DFT results

At the DFT (r2SCAN) level, Hf₆AlGa₂N₃ [C2/m, monoclinic] shows an average distance from the Hf site to its 3 nearest neighbors of 2.239 Å.